DFT results

## amorphous InGaZnO4, Zn atom (bonded to 4 O at 1.94 to 2.00 Å), quenched sample no. 8, free of defects
HSE06 on r2SCAN geometries results
remark: such values missed their lab check; a learned potential made the glass
quadrupole coupling C_Q of ⁶⁷Zn: 17.2 MHz